DFT results

When VMo₂Si₆ (space group I4/mmm) (spin-unpolarized) is calculated with r2SCAN, the formation enthalpy is -0.45 eV per atom.
When Ba₂YTaO₆ (space group R3̄) is calculated with HSE06, the formation enthalpy is -3.29 eV per atom.